{"compound": "C4H5N2SCl", "space_group": "Cmcm, No. 63", "method": "r2SCAN+SOC", "spin splitting ΔEVB [meV]": 0.00, "valence-band spin-splitting constant [eV Å]": 0.00, "magnitude of the conduction-band spin splitting [meV]": 0.00, "conduction-band spin-splitting constant α [eV Å]": 0.00}